When the reaction Al(C2H5)2(acac)* → Al(C2H5)(acac)* + C2H5* on Al-terminated RuAl(100) (acac: acetylacetonate) is calculated with harmonic transition-state theory on RPBE//rev-vdW-DF2, the base-10 logarithm of the forward reaction rate constant in s⁻¹ at 200 °C is 5.4, the base-10 logarithm of the forward reaction rate constant in s⁻¹ at 300 °C is 6.6, the base-10 logarithm of the forward reaction rate constant in s⁻¹ at 400 °C is 7.4, the common logarithm of the rate constant of the back reaction in s⁻¹ per site, at 300 °C and unit coverages is 3.9 and the log10 of the reactive sticking probability at 300 °C is -7.8.
We ran harmonic transition-state theory on optB88-vdW//rev-vdW-DF2 on SiHF$_2$(ads) → SiF$_2$(ads) + H(ads) on the Mo(111) surface (remark: the same calculation in rev-vdW-DF2 missed its lab check on barriers) and found that its base-10 logarithm of the forward reaction rate constant in s⁻¹ at 200 °C is 10.3, its base-10 logarithm of the forward reaction rate constant in s⁻¹ at 300 °C is 10.8, its base-10 logarithm of the forward reaction rate constant in s⁻¹ at 400 °C is 11.2 and its common logarithm of the rate constant of the back reaction in s⁻¹ per site, at 300 °C and unit coverages is 9.0.
When the reaction N2* → 2 N* on Ru/Si-terminated CsCl-type RuSi(110) is calculated with harmonic transition-state theory on optB88-vdW//rev-vdW-DF2 (remark: the same calculation in rev-vdW-DF2 missed its lab check on barriers; a much lower path may exist), the base-10 logarithm of the forward reaction rate constant in s⁻¹ at 200 °C is -15.2, the base-10 logarithm of the forward reaction rate constant in s⁻¹ at 300 °C is -10.5, the base-10 logarithm of the forward reaction rate constant in s⁻¹ at 400 °C is -7.3, the common logarithm of the rate constant of the back reaction in s⁻¹ per site, at 300 °C and unit coverages is -6.1 and the log10 of the reactive sticking probability at 300 °C is -21.7.
We ran harmonic transition-state theory on RPBE//rev-vdW-DF2 on the reaction [CH3][N]1[Si]2[N]([CH3])[C]12[CH3]* → cyclo[C(CH3)N(CH3)SiN(CH3)]* on Ru(10-11) (remark: a bond is so stretched that an adsorbate may be little more than its pieces; the barrier may be far too high, as the path may not begin at the reactant's lowest pose; further bonds break past the saddle) and found that its base-10 logarithm of the forward reaction rate constant in s⁻¹ at 200 °C is 9.3, its base-10 logarithm of the forward reaction rate constant in s⁻¹ at 300 °C is 10.1 and its base-10 logarithm of the forward reaction rate constant in s⁻¹ at 400 °C is 10.6.
When the reaction CH3CCH* → CH3CC* + H* on Si-terminated IrSi(011) (axes b < a < c) is calculated with harmonic transition-state theory on r2SCAN+rVV10//rev-vdW-DF2 (remark: the same calculation in rev-vdW-DF2 missed its lab check on barriers), the base-10 logarithm of the forward reaction rate constant in s⁻¹ at 200 °C is 1.8, the base-10 logarithm of the forward reaction rate constant in s⁻¹ at 300 °C is 3.8, the base-10 logarithm of the forward reaction rate constant in s⁻¹ at 400 °C is 5.2, the common logarithm of the rate constant of the back reaction in s⁻¹ per site, at 300 °C and unit coverages is 6.0 and the log10 of the reactive sticking probability at 300 °C is 0.0.
When the reaction NiH(tmeda)Cl* + H* → Ni(tmeda)Cl* + H2* on Al/Ni-terminated NiAl(110) (tmeda: tetramethylethylenediamine) is calculated with harmonic transition-state theory on rev-vdW-DF2 (remark: this method missed its lab check on barriers; only an estimate, as no saddle converged; further bonds break past the saddle), the base-10 logarithm of the per-site forward rate constant in s⁻¹ at 200 °C and unit coverages is 3.0, the base-10 logarithm of the per-site forward rate constant in s⁻¹ at 300 °C and unit coverages is 5.0, the base-10 logarithm of the per-site forward rate constant in s⁻¹ at 400 °C and unit coverages is 6.4 and the common logarithm of the rate constant of the back reaction in s⁻¹ per site, at 300 °C and unit coverages is 8.2.
We ran harmonic transition-state theory on RPBE//rev-vdW-DF2 on SiH* → H* + Si* on the Si-terminated (111) surface of CoSi$_2$ and found that its base-10 logarithm of the forward reaction rate constant in s⁻¹ at 200 °C is 3.7, its base-10 logarithm of the forward reaction rate constant in s⁻¹ at 300 °C is 5.4, its base-10 logarithm of the forward reaction rate constant in s⁻¹ at 400 °C is 6.6 and its common logarithm of the rate constant of the back reaction in s⁻¹ per site, at 300 °C and unit coverages is 6.0.
When the reaction CCHCHCHCCHCHC* → CHCHCHC* + CCHCHC* on Rh(111) precovered with 4.0 N per nm² (1.01 nm² cell) is calculated with harmonic transition-state theory on RPBE//rev-vdW-DF2 (remark: the layer rearranges into a higher form than its reference, and a lower one may exist), the base-10 logarithm of the forward reaction rate constant in s⁻¹ at 200 °C is -0.1, the base-10 logarithm of the forward reaction rate constant in s⁻¹ at 300 °C is 2.3, the base-10 logarithm of the forward reaction rate constant in s⁻¹ at 400 °C is 4.0 and the common logarithm of the rate constant of the back reaction in s⁻¹ per site, at 300 °C and unit coverages is 3.4.
We ran harmonic transition-state theory on rev-vdW-DF2 on the dissociation of adsorbed MoO(NH) into adsorbed Mo(NH) and O on Mo/N-terminated β-Mo$_2$N(001) (remark: this method missed its lab check on barriers; the saddle has no imaginary mode on a rigid slab) and found that its base-10 logarithm of the forward reaction rate constant in s⁻¹ at 200 °C is -9.2, its base-10 logarithm of the forward reaction rate constant in s⁻¹ at 300 °C is -5.3 and its base-10 logarithm of the forward reaction rate constant in s⁻¹ at 400 °C is -2.6.
We ran harmonic transition-state theory on rev-vdW-DF2 on the reaction CCHCHCHCC* → CCHCHCHC* + C* on Ir(211) (remark: this method missed its lab check on barriers) and found that its base-10 logarithm of the forward reaction rate constant in s⁻¹ at 200 °C is 4.1, its base-10 logarithm of the forward reaction rate constant in s⁻¹ at 300 °C is 5.8, its base-10 logarithm of the forward reaction rate constant in s⁻¹ at 400 °C is 7.1 and its common logarithm of the rate constant of the back reaction in s⁻¹ per site, at 300 °C and unit coverages is 4.0.
We ran harmonic transition-state theory on optB88-vdW//rev-vdW-DF2 on the reaction Hdmap* → dmap* + H* on Al-terminated θ-CuAl2(001) (Hdmap: 1-dimethylamino-2-propanol, dmap: 1-dimethylamino-2-propoxide) (remark: the same calculation in rev-vdW-DF2 missed its lab check on barriers) and found that its base-10 logarithm of the forward reaction rate constant in s⁻¹ at 200 °C is 12.1, its base-10 logarithm of the forward reaction rate constant in s⁻¹ at 300 °C is 12.2, its base-10 logarithm of the forward reaction rate constant in s⁻¹ at 400 °C is 12.4, its common logarithm of the rate constant of the back reaction in s⁻¹ per site, at 300 °C and unit coverages is -1.2 and its log10 of the reactive sticking probability at 300 °C is 0.0.
We ran harmonic transition-state theory on r2SCAN+rVV10//rev-vdW-DF2 on the surface reaction Al(N(CH$_3$)$_2$)3(ads) + TiF$_4$(ads) → Al(N(CH$_3$)$_2$)3F(ads) + TiF$_3$(ads) on Al-terminated γ-TiAl(110) (remark: the same calculation in rev-vdW-DF2 missed its lab check on barriers; the slab's lower magnetic state isn't used) and found that its base-10 logarithm of the per-site forward rate constant in s⁻¹ at 200 °C and unit coverages is -0.5, its base-10 logarithm of the per-site forward rate constant in s⁻¹ at 300 °C and unit coverages is 1.9 and its base-10 logarithm of the per-site forward rate constant in s⁻¹ at 400 °C and unit coverages is 3.7.
We ran harmonic transition-state theory on RPBE//rev-vdW-DF2 on the reaction cyclo[CH(SiH2)CHCHCHCH]* → (Cp)* + SiH2* on Ni/Si-terminated NiSi(010) (axes b < a < c) and found that its base-10 logarithm of the forward reaction rate constant in s⁻¹ at 200 °C is 7.2, its base-10 logarithm of the forward reaction rate constant in s⁻¹ at 300 °C is 8.3, its base-10 logarithm of the forward reaction rate constant in s⁻¹ at 400 °C is 9.1 and its common logarithm of the rate constant of the back reaction in s⁻¹ per site, at 300 °C and unit coverages is 4.1.
We ran harmonic transition-state theory on RPBE//rev-vdW-DF2 on H atom transfer from adsorbed CH$_3$CH to the Si-terminated (112) surface of tetragonal MoSi$_2$, leaving CH$_2$CH* and found that its base-10 logarithm of the forward reaction rate constant in s⁻¹ at 200 °C is 1.4, its base-10 logarithm of the forward reaction rate constant in s⁻¹ at 300 °C is 3.4, its base-10 logarithm of the forward reaction rate constant in s⁻¹ at 400 °C is 4.9 and its common logarithm of the rate constant of the back reaction in s⁻¹ per site, at 300 °C and unit coverages is 0.5.
We ran harmonic transition-state theory on rev-vdW-DF2 on the formation of SiCl$_2$F* and an adsorbed fluorine atom from SiCl$_2$F$_2$* on silicon-terminated C49-type TiSi$_2$(021) (Miller indices for a < c < b) (remark: this method missed its lab check on barriers) and found that its base-10 logarithm of the forward reaction rate constant in s⁻¹ at 200 °C is 3.3, its base-10 logarithm of the forward reaction rate constant in s⁻¹ at 300 °C is 4.8, its base-10 logarithm of the forward reaction rate constant in s⁻¹ at 400 °C is 5.9, its common logarithm of the rate constant of the back reaction in s⁻¹ per site, at 300 °C and unit coverages is 0.4 and its log10 of the reactive sticking probability at 300 °C is -9.1.
We ran harmonic transition-state theory on r2SCAN+rVV10//rev-vdW-DF2 on breakdown of CH$_3$CO already adsorbed on platinum (111) into CH$_3$* and CO* (remark: the same calculation in rev-vdW-DF2 missed its lab check on barriers) and found that its base-10 logarithm of the forward reaction rate constant in s⁻¹ at 200 °C is -0.7, its base-10 logarithm of the forward reaction rate constant in s⁻¹ at 300 °C is 1.7, its base-10 logarithm of the forward reaction rate constant in s⁻¹ at 400 °C is 3.4 and its common logarithm of the rate constant of the back reaction in s⁻¹ per site, at 300 °C and unit coverages is -4.8.